Calculated properties

LAK predicts that Se [Pm-3m] (remark: doubtful: it includes the strain energy of another functional's geometry) has an energy relative to the C2/m structure of 44.67 meV/atom.